Within DFT-r2SCAN, a Ga atom (with a share of the trapped electrons; neighbours O at 1.88, 1.90, 1.98 and 2.01 Å; nearest metal In at 2.62 Å; 4.37 Å from the defect) at interstitial H (charge -1; as a hydroxyl; nearest metals Ga at 2.2 Å, In at 2.5 Å, Zn at 2.6 Å, Ga at 2.7 Å and Ga at 2.8 Å) in melt-quenched amorphous InGaZnO4 (quench rate 3 K/ps) (remark: not checked against measurements; a learned potential made the glass; it may ionize in a larger cell; metals trap two of the electrons, and in HSE06 such forms are almost never as stable as charge +1; includes a lasting rearrangement of the glass; without the cell's charged background, about 0.2 eV higher per unit of positive charge; with the core hole its sign may differ) is found to have a Ga 1s binding energy shift without final-state effects, relative to the Ga average in the defect-free film of 0.27 eV and a defect-induced initial-state shift in the Ga 1s binding energy of the same atom of -0.05 eV.